Calculated properties

| crystal | system | theory | CQ(⁶⁹Ga) [MHz] | site spin magnetisation (Voronoi-cell integration) [electrons] |
|---|---|---|---|---|
| beta-Ga2O3 | substitutional Be on the Ga site neighboring substitutional F on the O site, charge +1, spin 1/2, on the Ga site with 4 O at a mean 1.84 Å and the O site with 3 Ga at a mean 1.91 Å, about C1 symmetry, nucleus: Ga with 4 O at 1.81 to 1.93 Å, 1.93 Å from the atom with the most spin | DD-PBE0 on HSE06 geometries | 31.1 | -0.007 |